Calculations on a Ba3V2O8(0001) [R-3m]/La2O3(0001) [P-3m1] junction with r2SCAN+rVV10 yield a work of interfacial separation of 0.665 J/m², a shortest nearest-neighbor distance across the interface of 2.51 angstrom and a potential step due to the interface dipole of -1.74 eV.
With r2SCAN, we obtain for N2 Ta1 Y1(012) (space group Pnma) a surface energy of 1.91 J/m².
Calculations on an Al(111) [Fm-3m]/ZnTe(110) [F-43m] junction with r2SCAN+rVV10 (remark: this method failed a lab check: work of separation) yield a work of interfacial separation of 0.477 J/m².
With r2SCAN, we obtain for Cu2 O2 Ra1 (space group I41/amd) a misfit strain for the best symmetry-preserving match to Si(001) of 7.1 %, a MCIA on the silicon (001) substrate for mismatch up to 2% of 133 Å², a lattice mismatch strain with Si(001) for the best simple match that retains symmetry of 7.1 % and a misfit strain for the best simple lattice match to Si(001) of 7.1 %.
Calculations on P4/nmm LaOBr(001) on P-43n Ag3PO4(100) with r2SCAN+rVV10 with HSE06 band edges yield a valence-band edge of the film above that of the substrate of -1.05 eV and a conduction-band edge of the film above that of the substrate of 2.20 eV.
Calculations on a Ta(100) [Im-3m]/OsAl2(001) [I4/mmm] junction, lattice match 2 with r2SCAN+rVV10 yield a shortest nearest-neighbor distance across the interface of 2.86 angstrom and a potential step due to the interface dipole of 0.895 eV.
Calculations on a Cu2CdSnTe4(101) [I-42m]/Sn2S3(101) [Pnma] junction with r2SCAN+rVV10 with HSE06 band edges yield a valence-band edge of the film above that of the substrate of 0.471 eV and a conduction-band edge of the film above that of the substrate of -0.241 eV.
With r2SCAN+rVV10, we obtain for a GeTe(11-20) [R3m]/Ba2CaWO6(001) [I4/m] junction, lattice match 3 a work of interfacial separation of 1.00 J/m², a shortest nearest-neighbor distance across the interface of 1.83 angstrom and a potential step due to the interface dipole of 3.27 eV.
Calculations on the In0.1875Al0.125Ga0.6875As/In0.6875Ga0.3125As0.3125P0.6875 heterojunction, pseudomorphic on GaAs(001) with HSE06 + SOC yield a conduction-band edge of the second layer above that of the first layer of -0.114 eV, a valence-band edge of the first layer above that of the second layer of 0.171 eV, a calculated band gap E_g of the first layer of 1.23 eV and a calculated band gap E_g of the second layer of 1.29 eV.
Calculations on a HfIr3(111) [Pm-3m]/Ru(0001) [P63/mmc] junction with r2SCAN+rVV10 yield a work of interfacial separation of 6.04 J/m², a shortest nearest-neighbor distance across the interface of 2.63 angstrom and a work function difference (film minus the substrate) of -0.141 eV.
With r2SCAN+rVV10 with HSE06 band edges, we obtain for Fm-3m Ag(111) on P63/mmc MoS2(0001) (remark: this method failed a lab check: a barrier's change between two metals on one substrate) an E_c − E_F at the interface of 0.380 eV and an E_F − E_v at the interface of 1.07 eV.
Calculations on a LiNbO2(0001) [P63/mmc]/SnS2(0001) [P-3m1] junction with r2SCAN+rVV10 with HSE06 band edges yield a valence-band edge of the film above that of the substrate of 2.23 eV and a conduction-band edge of the film above that of the substrate of 2.31 eV.
Calculations on Ga4 Hg1 Sb4 Te1 (space group R3m) with HSE06 with spin-orbit coupling where it matters, over all directions yield an average electron effective mass of 0.03 m_0.
With r2SCAN+rVV10 with HSE06 band edges, we obtain for a CaSe(100) [Fm-3m]/Cu2HgSiTe4(001) [I-42m] junction a valence-band edge of the film above that of the substrate of -1.02 eV and a conduction-band edge of the film above that of the substrate of 1.13 eV.
Calculations on a CaPtF6(01-12) [R-3]/HfO2(011) [Pbca] junction with r2SCAN+rVV10 yield a work of interfacial separation of 0.974 J/m², a shortest nearest-neighbor distance across the interface of 2.15 angstrom and a potential step due to the interface dipole of 0.403 eV.
With r2SCAN+rVV10 with HSE06 band edges, we obtain for the PtTeSe/MoTeSe vdW heterojunction (remark: this method failed a lab check: barrier for holes) a valence-band edge of the bottom layer above that of the top layer of -0.171 eV.
Calculations on the TaSi2/ZnS(001) metal-semiconductor junction with r2SCAN yield an interfacial energy σ of 1.41 J/m².
Calculations on the IrSi(101) [Pnma]/Ba2ZrO4(001) [I4/mmm] contact with r2SCAN+rVV10 with HSE06 band edges (remark: this method failed a lab check: a barrier's change between two metals on one substrate) yield an E_c − E_F at the interface of 0.731 eV and an E_F − E_v at the interface of 3.88 eV.
Calculations on P42/mnm IrO2(110) on P-3m1 PtSe2(0001) with r2SCAN+rVV10 yield a work of interfacial separation of 0.824 J/m², a shortest nearest-neighbor distance across the interface of 1.84 angstrom and a work function difference (film minus the substrate) of 1.17 eV.
Calculations on an Au(111) [Fm-3m]/Tb2O2Te(103) [I4/mmm] junction with r2SCAN+rVV10 yield a shortest nearest-neighbor distance across the interface of 2.38 angstrom and a potential step due to the interface dipole of 1.47 eV.
Calculations on the Cu(111)/tetragonal zirconia-structured ZrO2(101) interface with r2SCAN+rVV10 yield a separation between the metal and substrate slabs of 1.90 angstrom.
With r2SCAN+rVV10 with HSE06 band edges, we obtain for P42/mnm MgF2(100) on Pm-3m Ca3SnO(110) a valence-band edge of the film above that of the substrate of -8.77 eV and a conduction-band edge of the film above that of the substrate of 0.616 eV.
Calculations on a MgTiO3(0001) [R-3]/OsP2(010) [Pnnm] junction with r2SCAN+rVV10 with HSE06 band edges yield a valence-band edge of the film above that of the substrate of -1.58 eV and a conduction-band edge of the film above that of the substrate of 2.31 eV.
With r2SCAN+rVV10, we obtain for a LaMg(111) [Pm-3m]/HfO2(111) [Fm-3m] junction a shortest nearest-neighbor distance across the interface of 2.02 angstrom and a potential step due to the interface dipole of -0.130 eV.
With r2SCAN+rVV10 with HSE06 band edges, we obtain for the HfIr3(100) [Pm-3m]/Ba3GeO(010) [Pnma] contact (remark: this method failed a lab check: a barrier's change between two metals on one substrate) an E_c − E_F at the interface of 1.05 eV and an E_F − E_v at the interface of -0.468 eV.
With r2SCAN+rVV10 with HSE06 band edges, we obtain for the MoSeTe/In2Se3-tet vdW heterojunction (remark: this method failed a lab check: barrier for holes) a valence-band edge of the bottom layer above that of the top layer of -0.471 eV.
Calculations on a Bi2Se3(0001) [R-3m]/Ba2ZnN2(001) [I4/mmm] junction with r2SCAN+rVV10 with HSE06 band edges yield a valence-band edge of the film above that of the substrate of -1.03 eV and a conduction-band edge of the film above that of the substrate of -2.00 eV.
With r2SCAN with HSE06 band edges, we obtain for the W/AlGaSb2(110) metal-semiconductor junction (remark: this method failed a lab check: a barrier's change between two contacts on one III–V crystal; this method failed a lab check: a barrier's change between two nitrides or other such compounds on Si or Ge) an E_c − E_F at the interface of 0.322 eV and an E_F − E_v at the interface of 0.525 eV.
Calculations on the SnS2/MgAl2S4 vdW heterojunction with HSE06 with r2SCAN's spin-orbit shift yield a calculated band gap E_g of the bottom layer of 3.02 eV and a calculated band gap E_g of the top layer of 2.46 eV.
Calculations on barium copper sulfide fluoride (space group P4/nmm) (partner: Ag(001), face: (1 1 0)) with r2SCAN+rVV10 yield a work of adhesion to Ag(001) (r2SCAN+rVV10) of 0.47 J/m², a r2SCAN+rVV10 wetting ratio with Ag(001) of 0.19 and an interfacial energy γ with the silver (001) surface calculated using r2SCAN+rVV10 of 1.57 J/m².
Calculations on Si1 W1 (space group P4/nmm) (partner: MgO(001)) with PBEsol yield a PBEsol work of adhesion W_ad with MgO(001) of 1.74 J/m².
With r2SCAN+rVV10, we obtain for a Ti(10-10) [P63/mmc]/Cu2CdGeS4(010) [Pmn21] junction (remark: this method failed a lab check: work of separation) a work of interfacial separation of 3.06 J/m².